formula & symmetry & functional & remark & net magnetic moment μ [μB per atom] \\
\hline
rhombohedral Ta5Ga2C3 & No. 166 & r²SCAN & - & 0.0 \\
cubic Cd3ZnSe4 & No. 215 & r²SCAN & - & 0.0 \\
tetragonal TlAlF4 & No. 123 & r2SCAN+rVV10 & - & 0.0 \\
Sc2SO6 & P212121 & r²SCAN & - & 0.0 \\
orthorhombic LaSI & No. 61 & HSE06+D3 & - & 0.0 \\
monoclinic Sc3Se2S2 & No. 12 & r2SCAN+rVV10 & - & 0.0 \\
monoclinic Nd2Mo3O12 & No. 15 & HSE06 & 4f moments left out & 0.0 \\
orthorhombic Mg2SnGeN4 & No. 31 & r2SCANh & - & 0.0 \\